DFT results

Calculations on a Hf₃Ni₂Si₄(110) slab (C2/m, no. 12) (10.7 Å thick) with SevenNet-l3i5 (machine-learned potential) yield a surface energy γ of 1.68 J/m^2.